Simulation summary

According to r2SCAN on HSE06 geometries, Hf on C's site in C (space group Fd-3m) (charge -1, spin 1/2, about D2d symmetry, nucleus: C with 4 C at 1.49 to 1.57 Å, 2.6 Å from the atom with the most spin, mean of 8 alike) (remark: in a test radical the isotropic part was over 25% off the all-electron value) has an A_iso(¹³C) of 60.3 MHz and a b(¹³C) (where A∥ = a + 2b) of 0.70 MHz. According to HSE06 hybrid DFT, a complex of aluminum substituting for silicon and aluminum substituting for silicon in 3C-SiC (3C polytype, charge -1, spin 1/2, about C2v symmetry, nucleus: C with 2 Si at 1.83 Å and 2 Al at 2.01 Å, with the most spin) has an A_iso(¹³C) of 27.4 MHz, a b(¹³C) (where A∥ = a + 2b) of 39.4 MHz, a site spin magnetisation (Voronoi-cell integration) of 0.406 electrons, a spin-up minus spin-down s occupation in the atom's PAW sphere of 0.011 electrons and a N_p↑ − N_p↓ in the atom's PAW sphere of 0.223 electrons.